Simulation summary

## orthorhombic RuNi3(100) slab (Pmmn), 8.2 Å thin film
optB88-vdW results
calculated E_g: 0.00 eV

## marcasite-type RuAs2 (Pnnm)
PBEsol results
calculated E_g: 0.44 eV
lab value: band gap 0.8 eV